Within r²SCAN, a freestanding sheet of SnS2 (strained +1.2% along both in-plane axes) is found to have a harmonic mean of the directional hole effective masses of 0.494 m_0, an elastic strain energy of 3.214 meV atom⁻¹ and an average in-plane stress σ2D (+ tensile, − compressive) of 1.125 N/m.

Ba2SrWO6 (C2/m) was studied in evGW@r²SCAN, where its calculated Eg^dir equals 5.294 eV.